Computed values

compound, case, method, remark, result
"the aqueous conversion of [Cd(OH)2(H2O)3] (distorted square pyramidal, singlet) to [Cd(OH)2(H2O)] (T-shaped, singlet)", balanced by liquid water, LC-ωPBE-D3(BJ)/SMD//B3LYP-D4 with no outer waters, not checked against measurements, standard Gibbs energy change at 25 °C -6.8 kJ/mol
the gas-phase oxidative addition WCp2 + H2 → WH2Cp2, -, transition-state theory with Eckart tunneling on r²SCAN-D4//ωB97X-D3(BJ), "the same calculation in ωB97M-V missed its lab check on rates; spin-contaminated; needs a change of spin, so may be far slower; may be far slower at low pressure; strong spin-orbit coupling is left out", "log10 of the rate constant in cm³ molecule⁻¹ s⁻¹ (100 °C, singlet path, high-pressure limit) -17.5; log10 of the rate constant in cm³ molecule⁻¹ s⁻¹ (200 °C, singlet path, high-pressure limit) -16.2; log10 of the rate constant in cm³ molecule⁻¹ s⁻¹ (300 °C, singlet path, high-pressure limit) -15.3; log10 of the rate constant in cm³ molecule⁻¹ s⁻¹ (400 °C, singlet path, high-pressure limit) -14.6"
free-standing (100) slab of antipolar orthorhombic (Pbca) Hf0.5Zr0.5O2 with 6 cation layers, "Miller indices referred to a 10.0 × 5.2 × 5.1 Å cell, alternating Hf and Zr planes, 4 H2O adsorbed per 27 Å² cell on each surface", LDA on r²SCAN+rVV10 geometries, not checked against measurements, energy relative to the bulk monoclinic (P21/c) phase and free H2O at 0 K -467.1 meV per cation; energy of the crystal that it was cut from relative to the bulk monoclinic (P21/c) phase 26.8 meV per cation
"Si(nPr)(OMe)3 adsorbed on hydroxylated monoclinic HfO2(-111), with 2.3 terminal OH and 2.3 bridging OH per nm²", molecularly adsorbed at 0.76 per nm², r²SCAN+rVV10, -, net Bader charge on the adsorbate 0.13 e; vacuum level shift on adsorption -0.54 eV
"wz-GaN:Li,P with 12.5% Li and 12.5% P as percentages of all cation sites", "relaxed lattice parameters and positions (zero stress), one Ga36Li6P6N48 SQS, no configurational averaging", r²SCAN+rVV10, not checked against measurements, electromechanical coupling kt² 0.4 %
Y adatom on free-standing graphene with a divacancy having 4 edge C atoms substituted by O, at its adsorption site, r²SCAN+rVV10, this method missed its lab check, distance from the sheet's mid-plane 0.43 Å
the reaction CHCC* → CH* + C2* on Al-terminated θ-CuAl2(001), -, RPBE//rev-vdW-DF2, the surface itself rearranges, activation barrier from the adsorbed reactant 1.50 eV
gas-phase negative ion formation via e⁻ + GeF2Br → GeF2⁻ + Br, -, CCSD(T)//ωB97X-D3(BJ), not checked against measurements, thermochemical threshold energy at 0 K 0.30 eV
gas-phase reaction MgH2 → MgH + H, -, a collision-limit estimate on ωB97M(2)//PBE0-D3(BJ), not checked against measurements, log10 of an upper bound on the high-pressure rate constant in s⁻¹ (200 °C) -15.6; log10 of an upper bound on the high-pressure rate constant in s⁻¹ (300 °C) -10.0; log10 of an upper bound on the high-pressure rate constant in s⁻¹ (400 °C) -6.1
cleavage of the GeCl–Br bond in gas-phase GeClBr, -, ωB97M-V//ωB97X-D3(BJ), not checked against measurements, bond dissociation energy at 0 K 3.38 eV
a Ge dangling bond (backed by two Ge and one O) near the interface of GeO2 on Ge(001), "0.9 Å into the Ge from interface 1, total charge 0, reaction: Ge-H + H2O → Ge-OH + H2", r²SCAN+rVV10, "one path at one site in one model; an end point may not be fully relaxed; more than one step, with one saddle converged; the path dips below its start; not checked against measurements", forward barrier 0.85 eV
reactant complex (RC) for the insertion reaction Ta(CH3)3Cl2 + SiH2 → Ta(SiH2Cl)(CH3)3Cl in the gas phase, singlet spin state, PW6B95-D3(BJ)//ωB97X-D3(BJ), not checked against measurements, enthalpy at 298 K relative to the separated reactants -81.8 kJ/mol